Calculated properties

A dilute Y impurity in LaMnSi$_2$ [Cmcm] was studied in r²SCAN (remark: it replaces La), where its solution energy at the solubility limit equals 0.27 eV and its volume change equals -7.8 Å³ per solute atom.

Within r²SCAN, a dilute Pt impurity in δ-AuSn [P6$_3$/mmc] (remark: it replaces Au) is found to have a solution energy at the solubility limit of 0.06 eV and a volume change of -6.2 Å³ per solute atom.

A dilute Si impurity in HfPdSb [Pnma] was studied in r²SCAN (remark: it replaces Sb), where its solution energy at the solubility limit equals -0.18 eV and its volume change equals -8.4 Å³ per solute atom.

A dilute As solute in C54 TiSi2 [Fddd] was studied in r²SCAN (remark: it replaces Si), where its solution energy at the solubility limit equals 0.45 eV and its volume change equals 2.2 Å³ per solute atom.

A dilute Co impurity in anti-ThCr2Si2-type Gd$_2$BiO$_2$ was studied in r²SCAN (remark: it replaces Bi), where its solution energy at the solubility limit equals 1.56 eV, its volume change equals 2.7 Å³ per solute atom and its solute magnetic moment equals 1.9 μB.

Within r²SCAN, a dilute Se solute in L10 CoPt [P4/mmm] (remark: it replaces Co) is found to have a solution energy at the solubility limit of 1.83 eV and a volume change of 8.1 Å³ per solute atom.

A dilute Cu impurity in WFe$_2$P$_{12}$ [Pbcn] was studied in r²SCAN (remark: it replaces Fe), where its solution energy at the solubility limit equals 1.16 eV and its volume change equals 6.8 Å³ per solute atom.

A dilute Cu impurity in ZrTiN$_2$ [P4/mmm] was studied in r²SCAN (remark: it replaces Ti), where its solution energy at the solubility limit equals 0.72 eV and its volume change equals 1.0 Å³ per solute atom.

Within r²SCAN, a dilute Al impurity in Mn$_6$Ge$_2$B [P-62m] (remark: it replaces Ge) is found to have a solution energy at the solubility limit of 0.49 eV, a volume change of 1.9 Å³ per solute atom and a solute magnetic moment of -0.2 μB.

A dilute Cu solute in CrB-type VB [Cmcm] was studied in r²SCAN (remark: it replaces V), where its solution energy at the solubility limit equals 2.12 eV and its volume change equals 0.3 Å³ per solute atom.

Within r²SCAN, a dilute Al impurity in Nb$_5$Se$_4$ [I4/m] (remark: it replaces Se) is found to have a solution energy at the solubility limit of 0.91 eV and a volume change of -0.2 Å³ per solute atom.

Within r²SCAN, a dilute Sn impurity in MnCo$_2$Ga$_8$ [Cmmm] (remark: it replaces Ga) is found to have a solution energy at the solubility limit of 0.21 eV and a volume change of 6.9 Å³ per solute atom.

Within r²SCAN, a dilute P solute in Ir3Si [I4/mcm] (remark: it replaces Si) is found to have a solution energy at the solubility limit of 0.56 eV and a volume change of 0.0 Å³ per solute atom.

Within r²SCAN, a dilute Al impurity in Pt$_7$Cu [Fm-3m] (remark: it replaces Cu) is found to have a solution energy at the solubility limit of 0.08 eV and a volume change of 1.3 Å³ per solute atom.

A dilute Si impurity in Hf$_5$Te$_4$ [I4/m] was studied in r²SCAN (remark: it replaces Te), where its solution energy at the solubility limit equals 1.48 eV and its volume change equals -3.5 Å³ per solute atom.

A dilute Pt solute in SrRuO3 [Pnma] was studied in r²SCAN (remark: it replaces Ru), where its solution energy at the solubility limit equals 0.84 eV and its volume change equals 2.1 Å³ per solute atom.